{"compound": "orthorhombic Y4Sb3Se", "space_group": "Pmm2", "method": "PET-OMat-S (machine-learned potential)", "remark": "without LO-TO splitting", "highest zone-center phonon frequency [cm-1]": 198}
{"compound": "cubic Ga4Sb3N", "space_group": "Pm-3m", "method": "PET-OMat-S (machine-learned potential)", "remark": "without LO-TO splitting", "highest zone-center phonon frequency [cm-1]": 176}
{"compound": "Ta2MoSi2", "space_group": "P4/mbm", "method": "PET-OMat-S (machine-learned potential)", "remark": "without LO-TO splitting", "highest zone-center phonon frequency [cm-1]": 463}
{"compound": "monoclinic XeC2O4F2", "space_group": "C2/m", "system": "under biaxial strain of -1.5% in the (100) plane", "method": "rVV10", "remark": "without LO-TO splitting", "highest zone-center phonon frequency [cm-1]": 2279}
{"compound": "tetragonal TiNbSi2As2", "space_group": "P4mm", "method": "DFT-PBEsol", "remark": "without LO-TO splitting", "highest zone-center phonon frequency [cm-1]": 425}
{"compound": "cubic Sc3S4", "space_group": "I-43d", "method": "DFT-PBEsol", "remark": "without LO-TO splitting", "highest zone-center phonon frequency [cm-1]": 315}
{"compound": "trigonal NbSiC2", "space_group": "P3m1", "method": "SevenNet-l3i5 (machine-learned potential)", "remark": "without LO-TO splitting", "highest zone-center phonon frequency [cm-1]": 792}
{"compound": "tetragonal Pr2ZrO2", "space_group": "I4/mmm", "method": "DFT-PBEsol", "remark": "without LO-TO splitting", "highest zone-center phonon frequency [cm-1]": 446}
{"compound": "monoclinic KTlO", "space_group": "C2/m", "system": "-3.6% strain along [010], no Poisson relaxation", "method": "DFT-PBEsol", "remark": "without LO-TO splitting", "highest zone-center phonon frequency [cm-1]": 368}
{"compound": "triclinic C30H36Br2N2O4", "space_group": "P-1", "system": "under 0.5 GPa", "method": "r2SCAN+D3(BJ)", "remark": "without LO-TO splitting", "highest zone-center phonon frequency [cm-1]": 3206}
{"compound": "tetragonal Ag2MnGeSe4", "space_group": "I-42m", "method": "DFT-PBEsol", "remark": "without LO-TO splitting", "highest zone-center phonon frequency [cm-1]": 251}
{"compound": "trigonal ZrTe2O6", "space_group": "P-3m1", "method": "SevenNet-l3i5+D3(BJ) (machine-learned potential)", "remark": "without LO-TO splitting", "highest zone-center phonon frequency [cm-1]": 923}
{"compound": "trigonal Ga6TeSe2S3", "space_group": "P3m1", "method": "PET-OMat-S+D3(BJ) (machine-learned potential)", "remark": "without LO-TO splitting", "highest zone-center phonon frequency [cm-1]": 328}
{"compound": "monoclinic IrNi5", "space_group": "C2/m", "method": "PET-OMat-S (machine-learned potential)", "remark": "without LO-TO splitting", "highest zone-center phonon frequency [cm-1]": 269}
{"compound": "trigonal Mg2Ga2O2Se3", "space_group": "P-3m1", "method": "rev-vdW-DF2", "remark": "without LO-TO splitting", "highest zone-center phonon frequency [cm-1]": 681}
{"compound": "tetragonal W4Ni", "space_group": "I4/m", "method": "EAM (force field)", "remark": "without LO-TO splitting", "highest zone-center phonon frequency [cm-1]": 232}